Computed values

Within a mean-field microkinetic model on r2SCAN+rVV10//rev-vdW-DF2 (worse than guessing on published processes), thermal ALD of W on W(110) from W(CO)6, then O2 (doses: 10 Pa for 2 s then 100 Pa for 10 s, with 5 s purges) (remark: this model missed its lab check; the growth of metal is probably false, as such processes give oxides; the model has no sink for the precursor's carbon, so any that stays limits growth; saturation is unsure, as dense layers rebuild the surface; self-limited growth, with solid W17O47 favoured) is found to have a net W growth per cycle at 200 °C of 1.0 atoms/nm².